Calculated properties

Ba3SnS4 [Pmm2], neutral Sn vacancy, 32-atom cell by HSE06 => calculated largest energy gap near the Fermi level 2.255 eV, calculated E_gap (HOMO-LUMO) 2.255 eV
Cd4Sn3GeAs8 [I-4m2] by r2SCAN => V/N 28 Å^3/atom